B3PW91 gives Al2GaScN4 (Cmmm, no. 65) a calculated E_g^dir of 3.903 eV.
HSE03 gives Rh4Pt3Ir (R-3m, no. 166) a calculated band gap E_g of 0.00 eV.
DFT (LDA) predicts that Zn2Mg3Au (Amm2, no. 38) has a bulk modulus B_0 of 83 GPa.
HSE06+D3(BJ) predicts that Au4H4Se3S (Cm, no. 8) (remark: doubtful: the cell and its end members may not have kept one structure) has a mixing enthalpy with respect to Aem2 AuHS and Aem2 AuHSe of 2.868 meV/atom.